First-principles data

a shorted capacitor of polar (Pca21) Hf0.5Zr0.5O2 (001) between Ti-ended TiN(111) electrodes, 8 cation planes thick, ordered alloy, rock-salt TiN strained to fit the film, abrupt single-domain model, polarization counted from cubic fluorite, with 1/6 O added for each outermost cation at its top interface, polarized away from the top interface, planes counted from the interface that the polarization points away from / r2SCAN+rVV10 (remark: not checked against measurements; the film became distorted at an interface) / DOS at the Fermi level in cation layer 1: 0.21 per eV per cation / DOS at the Fermi level in cation layer 2: 0.012 per eV per cation / DOS at the Fermi level in cation layer 3: 0.0019 per eV per cation / DOS at the Fermi level in cation layer 4: 0.00039 per eV per cation / DOS at the Fermi level in cation layer 5: 0.0015 per eV per cation / DOS at the Fermi level in cation layer 6: 0.018 per eV per cation
wurtzite Al₀.₇₅Sc₀.₂₅N(0001) film sandwiched between N-terminated TaN(111) electrodes under short-circuit conditions, TaN in the rock-salt structure constrained to the film's in-plane cell, ordered alloy 8 cationic layers thick with minority cations along zigzag chains, one domain, sharp interfaces, polarization directed away from the electrode next to the first layer / r2SCAN+rVV10 (remark: not checked against measurements; an electrode reconstructed) / DOS at the Fermi level in cation layer 1: 0.0056 per eV per cation / DOS at the Fermi level in cation layer 2: 0.00018 per eV per cation / DOS at the Fermi level in cation layer 3: 1.9e-05 per eV per cation / DOS at the Fermi level in cation layer 4: 2.8e-06 per eV per cation / DOS at the Fermi level in cation layer 5: 1e-05 per eV per cation / DOS at the Fermi level in cation layer 6: 6.7e-05 per eV per cation